Calculated properties

| Compound | System | Functional | Number of solute–outer water hydrogen bonds with the solute as acceptor |
|---|---|---|---|
| aqueous [Ba(OH)(H2O)7]⁺ | dodecahedral, singlet | B3LYP-D4/C-PCM with 12 explicit outer waters | 5 |